With PBEsol, we obtain for Hf2MoTiN2 in Amm2 a formation energy of -1.2 eV/atom.